First-principles data

InGaZnO$_{4}$ in the amorphous phase, O atom (bonded to 1 In, 1 Ga and 2 Zn; 2.70 Å from the defect) at interstitial H (charge -1; as H on metal; nearest metals Zn at 1.7 Å, Ga at 1.7 Å, Zn at 2.7 Å, Ga at 3.2 Å and Ga at 3.2 Å) / LAK on r2SCAN geometries (remark: such values missed their lab check; a learned potential made the glass; usually not the lowest form at this charge) / ¹⁷O quadrupole coupling constant (C_Q): 1.16 MHz
amorphous phase of In-Ga-Zn-O with 1:3:2 cation stoichiometry, O atom (bonded to 2 Ga and 1 Zn; 2.80 Å from the defect) at an O vacancy (charge +2; the missing O was bonded to 3 Ga; nearest metals Ga at 2.3 Å, Ga at 2.6 Å, Ga at 2.8 Å, Ga at 2.8 Å and Zn at 2.9 Å) / DFT-r2SCAN (remark: such values missed their lab check; a learned potential made the glass) / ¹⁷O quadrupole coupling constant (C_Q): 5.50 MHz / quadrupolar asymmetry parameter η$_{Q}$: 0.79